At the harmonic transition-state theory on optB88-vdW//rev-vdW-DF2 level, the reaction Si3H8* → SiH3SiH2SiH2* + H* on Co/Si-terminated CoSi(100) precovered with 1.3 iPr-amd per nm² (1.56 nm² cell, iPr-amd: N,N'-diisopropylacetamidinate) (remark: the same calculation in rev-vdW-DF2 missed its lab check on clean surfaces' barriers; an adsorbate has partly split; an adsorbed state may be short-lived; it may split as it lands; no saddle, as the path falls straight to the products) shows a log10 of the forward rate coefficient in s⁻¹ at 200 °C of 10.9, a log10 of the forward rate coefficient in s⁻¹ at 300 °C of 11.3 and a log10 of the forward rate coefficient in s⁻¹ at 400 °C of 11.5.

According to harmonic transition-state theory on rev-vdW-DF2, the reaction Hf(NH2)CpCl* → Hf(NH2)Cl* + (Cp)* on Hf/N-terminated HfN(100) (remark: this method missed its lab check on barriers; a much lower path may exist) has a log10 of the forward rate coefficient in s⁻¹ at 200 °C of -1.2, a log10 of the forward rate coefficient in s⁻¹ at 300 °C of 1.3, a log10 of the forward rate coefficient in s⁻¹ at 400 °C of 3.0 and a 300 °C reverse rate constant per site at unit coverages, log10(k/s⁻¹) of 3.8.